First-principles data

Measurements on WO3 (P21/c) find a smallest direct gap of 3.5 eV (direct optical gap, photoelectrochemical). PBE0@PBE gives WO3 in Pm-3m a theoretical smallest direct gap of 3.790 eV. WC gives HfGeSi2O8 in Imm2 a theoretical smallest direct gap of 2.685 eV. GLLB-SC predicts that AlInPSb in Pmm2 (uniaxially strained by +2.25% along [100], zero transverse strain) has a theoretical smallest direct gap of 0.995 eV. When unstrained CdS (sphalerite, F-43m) is measured, the band gap is 2.42 eV (298 K). B3PW91 gives zinc-blende CdS in F-43m (-1.5% biaxial strain in the (110) plane, other dimensions held) a theoretical smallest direct gap of 2.385 eV. PBE0@PBE gives Zr3HfO8 in P-4m2 (+2.25% (100) biaxial strain) a theoretical smallest direct gap of 6.819 eV. DFT (LDA) predicts that Ge6SSe2Te3 in C2/m has a theoretical smallest direct gap of 0.252 eV. hybrid DFT (HSE06) gives BiSb7Te12 in R3m (-1% (0001) biaxial strain) a theoretical smallest direct gap of 0.203 eV. Experimentally, unstrained SrTiO3 (Pm-3m) has a smallest direct gap of 3.74 eV (photoelectrolysis quantum efficiency). hybrid DFT (HSE06) gives cubic STO in Pm-3m (-4.5% (001) biaxial strain) a theoretical smallest direct gap of 3.644 eV.